| formula | symmetry | system | functional | remark | relaxation energy in charge state -3, from the equilibrium geometry of charge state -4 [eV] | Huang-Rhys parameter for charge state -3, from the relaxed geometry of charge state -4 | effective harmonic phonon energy of the q = -3 potential energy curve in the -3/-4 configuration coordinate diagram [meV] | relaxation energy in charge state -4, from the equilibrium geometry of charge state -3 [eV] | Huang-Rhys parameter for charge state -4, from the relaxed geometry of charge state -3 | effective harmonic phonon energy of the q = -4 potential energy curve in the -3/-4 configuration coordinate diagram [meV] |
|---|---|---|---|---|---|---|---|---|---|---|
| monoclinic HfO₂ | #14 | Os substitutional on Hf (OsHf), N↑ − N↓ equivalent to 1 μB at q = -3 and 0 μB at q = -4, higher-lying local minimum at q = -3 | r²SCAN | one charge is never the lowest (negative U); such values missed their lab check | 0.87 | 22 | 32 | 0.85 | 21 | 33 |